{"compound": "amorphous InGaO_x (In/Ga = 1/5)", "system": "H that isn't a hydroxyl's at interstitial H (charge 0; with a neutral H atom or a hole on O)", "method": "HSE06 on r2SCAN geometries", "remark": "not checked against measurements; a learned potential made the glass; such forms are almost never the stable ones; most sites aren't minima in HSE06", "average isotropic ¹H HFCC for 5 sites [MHz]": 1248, "lowest ¹H Fermi contact hyperfine coupling among 5 sites [MHz]": 1111, "maximum isotropic hfc constant for ¹H (5 sites) [MHz]": 1347, "standard deviation (1σ) of the ¹H isotropic hyperfine coupling constant over 5 sites [MHz]": 91}
{"compound": "amorphous InGaZnO4 of low density (4.75 g/cm³)", "system": "H atom (neighbours Ga at 1.64 Å (which has 3 O), In at 2.00 Å (4 O); nearest O at 2.61 and 2.70 Å) at an O vacancy holding two H (charge +1; as two H on metals; the missing O was bonded to 2 In and 1 Ga; nearest metals Ga at 1.7 Å, In at 2.0 Å, In at 2.4 Å, Ga at 3.3 Å and Zn at 3.9 Å)", "method": "HSE06 on r2SCAN geometries", "remark": "a learned potential made the glass; the structure isn't a minimum in HSE06; this form is never the stable one in HSE06", "¹H isotropic hyperfine coupling constant [MHz]": 20.8, "smallest-magnitude principal value of the ¹H hyperfine tensor [MHz]": 17.2, "principal ¹H hyperfine coupling constant of intermediate magnitude [MHz]": 18.6, "strongest principal hyperfine coupling to the hydrogen-1 nucleus [MHz]": 26.6}
{"compound": "non-crystalline In–Ga–Zn oxide with [In]:[Ga]:[Zn] = 1:3:6", "system": "H atom (neighbours Ga at 1.73 Å (which has 3 O), Zn at 1.73 Å (4 O); nearest O at 2.61 and 2.62 Å) at an O vacancy holding one H (charge 0; as H on metal; the missing O was bonded to 2 Ga and 1 Zn; nearest metals Ga at 1.8 Å, Zn at 2.0 Å, Ga at 2.4 Å, Zn at 2.5 Å and Zn at 3.1 Å)", "method": "HSE06 on r2SCAN geometries", "remark": "not checked against measurements; a learned potential made the glass; it may ionize in a larger cell; this form is never the stable one in HSE06", "¹H isotropic hyperfine coupling constant [MHz]": 155, "smallest-magnitude principal value of the ¹H hyperfine tensor [MHz]": 150, "principal ¹H hyperfine coupling constant of intermediate magnitude [MHz]": 151, "strongest principal hyperfine coupling to the hydrogen-1 nucleus [MHz]": 165}
{"compound": "amorphous GaZnO_x (Ga/Zn = 1/1)", "system": "H atom (neighbours Zn at 1.67 Å (which has 3 O), Zn at 1.90 Å (4 O); nearest O at 2.24 and 2.54 Å) at interstitial H (charge 0; as H on metal; nearest metals Zn at 1.7 Å, Zn at 1.9 Å, Ga at 3.1 Å, Zn at 3.4 Å and Ga at 3.6 Å)", "method": "LAK on r2SCAN geometries", "remark": "a learned potential made the glass; the structure isn't a minimum in HSE06; this form is never the stable one in HSE06", "¹H isotropic hyperfine coupling constant [MHz]": 685, "smallest-magnitude principal value of the ¹H hyperfine tensor [MHz]": 682, "principal ¹H hyperfine coupling constant of intermediate magnitude [MHz]": 683, "strongest principal hyperfine coupling to the hydrogen-1 nucleus [MHz]": 689}